{"compound": "GaBiCl6", "space_group": "#148", "method": "PBEsol", "VRH shear modulus G [GPa]": 17.42, "VRH-averaged elastic modulus E [GPa]": 43.06, "elastic stiffness constant C11 [GPa]": 46.08, "elastic stiffness constant C12 [GPa]": 8.92, "elastic stiffness constant C13 [GPa]": 21.08}
{"compound": "ScB2C", "space_group": "#51", "method": "PBEsol", "density of electronic states g(E) within roughly 0.2 eV on either side of the Fermi level [states/eV per atom]": 0.259}
{"compound": "Cu3Pt2Ir2", "space_group": "#12", "method": "r²SCAN", "calculated Eg [eV]": 0.00}
{"compound": "ordered AgGaS0.5Te1.5", "space_group": "#1", "system": "P1 site ordering, fraction of unlike pairs = 67%", "method": "PET-OMAD-S (machine-learned potential)", "cell volume per atom [Å³/atom]": 27.4}
{"compound": "Sn2H4O2SSe", "space_group": "#7", "method": "r2SCAN+rVV10", "average of the 2 shortest interatomic distances from the Sn site [Å]": 1.701}
{"compound": "ordered PtS1.5Te0.5", "space_group": "#2", "method": "LDA", "remark": "doubtful: it includes the strain energy of another functional's geometry", "configurational energy (Pm ordering taken as zero) [meV per atom]": 8.705}
{"compound": "CaInAlSe4", "space_group": "I-4", "system": "+2% biaxial strain in the (100) plane, other dimensions held", "method": "OFR2", "CBM effective mass [m_0]": 0.31}
{"compound": "PdZrSi", "space_group": "#186", "method": "LDA", "formation energy from the elements [eV per atom]": -0.96}
{"compound": "ordered ScAgCuIn0.5Ga0.5", "space_group": "#115", "method": "HSE06", "remark": "doubtful", "VRH shear modulus G [GPa]": 35.45, "VRH-averaged elastic modulus E [GPa]": 94.82, "Poisson's ratio from the Hill-averaged bulk and shear moduli": 0.337, "longitudinal acoustic velocity (polycrystalline average) [km/s]": 4.402, "transverse sound velocity vt of the polycrystalline aggregate [km/s]": 2.180, "ΘD (elastic) [K]": 282.4}
{"compound": "CuAu3Co", "space_group": "#15", "method": "PBEsol", "remark": "not the ground state", "average of the 12 shortest interatomic distances from the Co site [Å]": 2.748}
{"compound": "TiUCsTe5", "space_group": "#51", "system": "ε_biax = +1.6% in the (001) plane", "method": "r²SCAN", "cell volume per atom [Å³/atom]": 35.9}
{"compound": "MnN2Se2", "space_group": "#12", "system": "spin-parallel state", "method": "PBEsol+SOC", "density of electronic states g(E) within roughly 0.4 eV on either side of the Fermi level [states/eV per atom]": 0.270, "largest on-site spin moment [μ_B]": 2.759, "magnitude of the largest atomic orbital magnetic moment [μ_B]": 0.034}
{"compound": "Ta2PdO6", "space_group": "#136", "method": "vdW-DF3-opt1", "calculated Eg [eV]": 0.00}
{"compound": "Sr3Al3Ge2TaO14", "space_group": "#150", "method": "WC", "CBM effective mass [m_0]": 0.46}
{"compound": "C4H16Cl6N2Pt", "space_group": "Immm", "system": "at 8 GPa", "method": "r2SCANh", "calculated Eg [eV]": 2.81}
{"compound": "tetragonal tungsten trioxide", "space_group": "#129", "system": "sheared by +1.5% between the [001] and [100] axes", "method": "GAM", "strain energy per atom [meV per atom]": 0.386, "σ_shear [GPa]": 0.621}